Computed values

wurtzite GaN, 180° domain wall, (21-30) wall plane, IDB*-type boundary kinked every 2½ cells, advancing by displacement of its kinks | r2SCAN+rVV10 | mean Ga bond length inside a domain 1.944 Å | average length of the bonds formed by Ga at the domain boundary 1.938 Å | mean bond length of Ga at the moving wall's transition state 1.935 Å